DD-PBE0 on HSE06 geometries run on monoclinic HfO2 in P2_1/c, C_O-Mg_Hf, charge +1, spin 1/2, on the O site with 3 Hf at a mean 2.08 Å, about C1 symmetry, nucleus: Mg with 6 O at 1.97 to 2.46 Å and 1 C at 2.16 Å, part of the defect, 2.16 Å from the atom with the most spin finished: quadrupole coupling eQVzz/h of ²⁵Mg = 10.7 MHz, net spin on the atom (in its Voronoi cell) = 0.049 electrons
r2SCAN on HSE06 geometries run on MgO, Na_Mg-Va_O, charge 0, spin 1/2, about C4v symmetry, nucleus: Mg with 5 O at 2.02 to 2.10 Å, 3.13 Å from the atom with the most spin, mean of 4 alike finished: quadrupole coupling eQVzz/h of ²⁵Mg = 5.86 MHz, net spin on the atom (in its Voronoi cell) = 0.121 electrons
r2SCAN on HSE06 geometries run on C in Fd-3m, Mg on C's site next to Sn on C's site, charge +2, spin 1, about C3v symmetry, nucleus: Mg with 9 C at 1.82 to 2.05 Å and 1 Sn at 2.25 Å, part of the defect, 3.73 Å from the atom with the most spin (remark: probably depends on the cell's size) finished: quadrupole coupling eQVzz/h of ²⁵Mg = 5.64 MHz, net spin on the atom (in its Voronoi cell) = 0.026 electrons